Cu9LaSr2 [C2/m], Li-for-Cu substitution (site 3 of 3), substituted fraction x = 1/27
functional: r²SCAN
energy of substitution: 0.2 eV

Zn4CdMgO6 [P3], Ga-for-Zn substitution (site 1 of 2), substituted fraction x = 1/12
functional: MACE-MPA-0 (machine-learned potential)
energy of substitution: -0.6 eV